Computed values

When the (10-11) surface of Eu2O2S (P-3m1) (8.9 Å thin film) is calculated with HISS, the ionization energy is 2.4 eV.
We ran DFT (PBEsol) on the (100) surface of Y2Sc3GaN6 (C2/m) (20.6 Å thin film) and found that its ionization energy is 3.1 eV.
We ran TASK on a (010) film of FrNa2Bi (about 8 Å thick (on the ordered crystal's own axes)) and found that its ionization energy is 2.3 eV.
When the (010) surface of Ga2Ti2O7 (P2_1/c) (9.8 Å thin film) is calculated with DFT (PBEsol), the ionization energy is 7.2 eV.
When the (100) surface of TiNbO4 (Pmma) (5.8 Å thin film) is calculated with hybrid DFT (HSE06), the ionization energy is 4.4 eV.
When the (11-20) surface of Cd3Zn2SeTe4 (R3m) (8.8 Å thin film) is calculated with hybrid DFT (HSE06), the ionization energy is 5.9 eV.
We ran DFT (r2SCAN) on the (11-20) surface of Ga2Al3P5 (R3m) (5.8 Å thin film) and found that its ionization energy is 5.8 eV.
When a (001) film of HfSnO4 (≈10-Å-thick layer, indices in the ordered crystal's lattice basis) is calculated with hybrid DFT (HSE06), the ionization energy is 7.9 eV.
When a sheet of YPSe4 (P-1) (1 layer) is calculated with DFT (LDA), the ionization energy is 6.2 eV.
When the (11-20) surface of GaPbIO6 (P312) (10.3 Å film) is calculated with HSEsol, the ionization energy is 8.1 eV.
We ran PBEsol+D3(BJ) on a sheet of Li2TeCl6 (P-31m) (2 layers) and found that its ionization energy is 7.2 eV.
We ran r²SCAN+D3(BJ) on the (101) surface of CuAlSe2 (P4_2/m) (12.5 Å thin film) and found that its ionization energy is 5.9 eV.
We ran HISS on the (010) surface of PbSnSTe (Cm) (6.4 Å thin film) and found that its ionization energy is 4.9 eV.
When the (001) surface of CoGeTe (Pbca) (5.5 Å thin film) is calculated with HISS+SOC, the ionization energy is 5.5 eV.
We ran DFT (r2SCAN) on the (10-10) surface of YScN2 (R-3m) (3.8 Å thin film) and found that its ionization energy is 3.6 eV.
We ran DFT (r2SCAN) on the (10-10) surface of Be3N2 (P63/mmc) (7.4 Å film) and found that its ionization energy is 5.2 eV.
We ran DFT (LDA) on a sheet of GeTe (R-3m) (1 monolayer) and found that its ionization energy is 4.6 eV.
We ran MS2 on the (10-10) surface of BaMg2FeH8 (P-3m1) (11.7 Å thin film) and found that its ionization energy is 4.2 eV.
When the (11-20) surface of Na4HgP2 (R-3m) (7.5 Å film) is calculated with HSE06@PBE, the ionization energy is 3.9 eV.
We ran DFT (r2SCAN) on a sheet of BiSeBr (remark: doubtful) and found that its ionization energy is 6.5 eV.
We ran vdW-DF3-opt2 on the (110) surface of GaNbO4 (I41md) (7.0 Å film) and found that its ionization energy is 8.1 eV.
When the (110) surface of Ba2CdTeO6 (Fm-3m) (11.8 Å thin film) is calculated with hybrid DFT (HSE06), the ionization energy is 6.7 eV.
When the (010) surface of CuNiSbS3 (P2_12_12_1) (11.1 Å thin film) is calculated with optB86b-vdW, the ionization energy is 5.3 eV.
When the (100) surface of BaSr2RhO5 (Immm) (5.7 Å film) is calculated with hybrid DFT (HSE06), the ionization energy is 4.1 eV.
We ran DFT (r2SCAN) on the (110) surface of Rb2KOCl (Cmcm) (15.8 Å film) and found that its ionization energy is 1.9 eV.
When a sheet of ScOCl (Pmmn) (2 layers) is calculated with DFT (LDA), the ionization energy is 8.5 eV.
We ran BLYP on the (110) surface of AgInHfS3 (Cmcm) (3.5 Å thin film) and found that its ionization energy is 4.3 eV.
Measurements on ZnTe (cubic) find an ionisation energy of 5.76 eV (298 K, photoelectric threshold). We ran DFT (PBEsol) on the (010) surface of ZnTe (Pmmn) (19.8 Å thin film) and found that its ionization energy is 5.0 eV.
We ran DFT (PBEsol) on the (001) surface of Ca2BiF (P4/nmm) (8.8 Å thin film) and found that its ionization energy is 3.1 eV.
We ran hybrid DFT (HSE06) on the (100) surface of In5AsSb4 (Imm2) (9.1 Å thin film) and found that its ionization energy is 5.0 eV.
When the (100) surface of Na4LiI5 (Immm) (4.4 Å thin film) is calculated with r²SCAN+D4, the ionization energy is 6.1 eV.
We ran hybrid DFT (HSE06) on the (100) surface of Na3Tl2Br5 (C2/m) (18.9 Å thin film) and found that its ionization energy is 6.8 eV.